crystal, space group, system, method, remark, zero-phonon line energy E_ZPL for capture of an electron by the defect with charge 0 [eV], lattice relaxation energy for electron capture by the 0 charge state [eV], average phonon energy ⟨ħω⟩ for electron trapping at a defect of charge 0 [meV], lower bound to the Huang-Rhys S factor for electron capture at a centre in charge state 0, classical barrier for electron capture by multiphonon emission at a center of charge 0 [eV], FWHM at 300 K of the luminescence from electron capture by a centre of charge 0 [eV]
Si2CN4 (silicon carbodiimide nitride), Aea2, Sb at the C position, r2SCAN with HSE06 band edges + a polaron self-interaction correction, this method missed its lab check on levels, 3.39, 0.62, 86, 7.2, 3.11, 0.56